DFT results

## AgAu8In2 (Immm)
r²SCAN results
theoretical band gap E$_{g}$: 0.00 eV

## LiBr(100)/AgAlTe$_{2}$(101) stack
r²SCAN+rVV10 results
interface separation energy: 0.175 J/m2
shortest distance across the interface: 2.46 angstrom
dipole potential step across the interface: -0.766 eV